HSE06+D3 gives trigonal Bi4Sb2S3 (space group P-3m1) a cell volume per atom of 28 Å3/atom.